Calculated properties

SrCd₆Ag₄ (No. 187); PET-OMat-S (machine-learned potential); average volume per atom 23.3 Å^3/atom
AgZn5 (P-62m); PBEsol; electronic DOS in a window of about ±0.4 eV centered on the Fermi energy 0.192 states/eV per atom
RbAgHgTe2 (C2/m), (100) surface, 20.6 Å film; HSE06 (remark: doubtful: it includes the strain energy of another functional's geometry); surface energy σ 0.12 J m⁻²
CsAu₃S₂ (No. 164), Cl_S center, site fraction 1/12; r2SCAN; M_tot per cell 1 Bohr magnetons; largest local spin magnetic moment μ_spin 0.170 Bohr magnetons